First-principles data

1. tetragonal CdLiPTe$_{4}$ [I$\bar{4}$, No. 82], ε_[110] = -2.4%, uniaxial: PBEsol (remark: without LO-TO splitting) highest zone-center phonon 354 cm⁻¹
2. Cu2PbCl6 [R3]: HSE06+D3(BJ) formation energy -0.70 eV per atom
3. trigonal Zn$_{2}$Cd$_{4}$Se$_{5}$Te [P3m1, No. 156], external pressure of 1.5 GPa: r2SCAN lowest optical phonon at the zone centre (negative if imaginary) 20.44 cm⁻¹
4. GaBP2 [P-4m2], -1.6% uniaxial strain along [100]: evGW@r2SCAN theoretical smallest direct gap 1.569 eV
5. SnSi2 [I41/amd], +1.6% biaxial strain in the (110) plane, other dimensions held: AM05 energy relative to the unstrained cell 5.976 meV/atom, mean in-plane stress, positive in tension 2.389 GPa
6. monoclinic HfK$_{2}$Cl$_{2}$I$_{4}$ [C2/m, No. 12]: SevenNet-0 (machine-learned potential) volume 39.8 Å³ per atom
7. rhombohedral Zn$_{2}$Mg$_{2}$S$_{3}$Te [R3m, No. 160]: HSE06 formation energy -1.06 eV per atom
8. tetragonal Mn$_{8}$Pd [I4/mmm, No. 139]: HSE06 density of states within about 0.2 eV of the Fermi level 0.752 states/eV per atom
9. orthorhombic NiTaTi [Fmmm, No. 69]: optPBE-vdW (remark: doubtful: it includes the strain energy of another functional's geometry) formation energy -0.26 eV per atom
10. orthorhombic ZnMg$_{3}$O$_{4}$ [Pmmm, No. 47], (001)-plane biaxial strain: -2.4%: PBEsol lowest optical phonon at the zone centre (negative if imaginary) 151.4 cm⁻¹, mean lattice thermal conductivity at 300 K 23.64 W/(m K), mean lattice thermal conductivity at 300 K with a single isotope of each element 24.70 W/(m K)
11. cubic VGaBa$_{2}$O$_{6}$ [Fm$\bar{3}$m, No. 225]: PBEsol bulk modulus 169 GPa
12. Al5P4As [Imm2]: DD-r2SCANH theoretical band gap 2.32 eV